Simulation summary

Task: estimate the r²SCAN result for lithiated spinel LiO₂Ti.
Answer: net moment 0.03 μB per atom

As measured, SrMnO3 (cubic, Pm-3m) has an ordered moment of 2.6 μB (for Mn, 77 K).
Q: What does r2SCAN+U give for strontium manganite [P6₃/mmc]?
A: The largest atomic moment is 2.52 μB, the magnetisation is 0.00 T and the lead of parallel spins over the best other order is -115.2 meV per magnetic atom.

Task: estimate the r²SCAN result for MnRhP [Pnma].
Answer: volume 13.4 Å³ per atom

Q: What does PBE give for Nb2W3Si3 [I4/m]?
A: The volume is 15.1 Å³ per atom.

Task: estimate the r²SCAN result for FeMnO₆Sc₂ [P2₁/c].
Answer: density 4.84 g/cm³, energy above competing phases 64 meV/atom and cohesive energy 6.12 eV/atom

Task: estimate the PBE result for C₇Nb₃ [Pmmm].
Answer: volume 13.3 Å³ per atom

Q: What does r²SCAN give for MgS₃Th [Pnma]?
A: The volume is 21.5 Å³ per atom.

Q: What does r²SCAN give for CaAuPb [Pnma]?
A: The energy of formation is -0.67 eV per atom.

Q: What does PBEsol+DMFT at 600 K with a fixed double counting, paramagnetic give for CdCo₃N [Pm3̄m] (double counting: fixed, kelvin: 600)?
A: The paramagnet's gap by DMFT is 0.0 eV, the mass enhancement by DMFT is 2.6, the electronic heat capacity coefficient γ by DMFT, per formula unit is 58.4 mJ/(mol K²), the paramagnet's largest lasting local moment along one axis by DMFT is 0.7 μB and the largest instantaneous local moment along one axis by DMFT is 1.54 μB.

Task: estimate the r²SCAN result for CaCr₂Se₄ [Fd3̄m].
Answer: calculated least direct gap 1.52 eV

Task: estimate the G0W0 from r2SCAN, before the exciton result for B₂BaO₁₀S₂ [P3₂21].
Answer: calculated band gap by G0W0, before the exciton 9.64 eV

Q: What does r²SCAN give for Co₃Si [Fm3̄m]?
A: The largest atomic moment is 1.81 μB, the magnetisation is 1.18 T, the size of the spin polarisation at Fermi level is 53 % and the lead of parallel spins over the best other order is 132.6 meV per magnetic atom.